First-principles data

trigonal Y2CI2 in P-3m1
functional: rVV10
calculated band gap: 0.47 eV

antiperovskite Ca3SnO in Pm-3m, Bi substituting for Sn, 12.5% Bi
functional: DFT (r2SCAN)
length of lattice vector a: 4.819 angstrom
mean dopant–neighbour distance over the 12 closest atoms: 3.451 angstrom
change in average atomic volume: 0.082 %

tetragonal strontium magnesium hydride SrMg2H6 in P4/mmm, V_Mg× defect, supercell of 72 atoms
functional: DFT (r2SCAN)
remark: doubtful: the moment doesn't fit the electron count, so bands are partly filled on this k-mesh
calculated maximum gap around the Fermi energy: 2.099 eV
calculated occupied-unoccupied gap: 0.000 eV

tetragonal AgBiSTe in P4/nmm, (100) slab, film thickness 7.0 Å
functional: hybrid DFT (HSE06)
WF: 5.14 eV

orthorhombic MgZrRh intermetallic in Pnma, (001) slab, film thickness 8.2 Å
functional: hybrid DFT (HSE06)
remark: doubtful: it includes the strain energy of another functional's geometry
specific surface energy: 1.74 J m⁻²

Mg3La3PdIn2 intermetallic, (10-10)-cut slab, thickness: approx. 13 Å, indexing: ordered cell, substitution: Sn for outermost In
functional: optB86b-vdW
mean density of states in a window of roughly ±0.2 eV centred on E_F: 0.955 states/eV per atom

Nb2W intermetallic, (001)-cut slab, ~10 Å thick
functional: hybrid DFT (HSE06)
mean density of states in a window of roughly ±0.2 eV centred on E_F: 0.834 states/eV per atom

monoclinic sodium gallium iodide Na4GaI5 in C2/m
functional: DFT (r2SCAN)
enthalpy of formation: -1.36 eV atom⁻¹